Calculated properties

Task: estimate the DFT-PBEsol result for RbTi2CP (space group P4mm, #99).
Answer: E_f -0.42 eV per atom

Q: What does DFT-PBEsol give for In3Ga2P5 (space group R3m, #160)?
A: The E_f is -0.25 eV per atom.

Q: What does DFT-PBE give for Ta3Ti2V2C7 (space group R-3m, #166) (remark: doubtful: it includes the strain energy of another functional's geometry)?
A: The E_f is -0.71 eV per atom.

Task: estimate the DFT-PBEsol result for LaCoPdSi2 (space group I-4m2, #119).
Answer: E_f -0.83 eV per atom